We ran DFT-LDA on a vanadium dopant on a Hf site in a sheet of TaHfS₂Se₂ (1/6 substitution) (remark: doubtful: the moment doesn't fit the electron count, so bands are partly filled on this k-mesh) and found that its net spin magnetization integrated over the cell is 1.614 μ_B and its maximum local spin moment is 1.453 μ_B.

We ran LDA+U on Co substituting for Fe in CsFeF4 [Pbcm] (25% Co) (remark: not the ground state) and found that its net spin magnetization integrated over the cell is 19 μ_B and its maximum local spin moment is 4.332 μ_B.

We ran GGA-PBEsol on a Te dopant on a Br site (Te_Br) (next to 3 Mn) in a sheet of Mn₂PbBr₆ (1/18 substitution) and found that its net spin magnetization integrated over the cell is 29 μ_B and its maximum local spin moment is 4.484 μ_B.

We ran PBEsol+D3(BJ) on a C dopant on a P site (C_P) in PbKP [No. 186] (12.5% C-doped) (remark: doubtful: the moment doesn't fit the electron count, so bands are partly filled on this k-mesh) and found that its net spin magnetization integrated over the cell is 0.778 μ_B and its maximum local spin moment is 0.485 μ_B.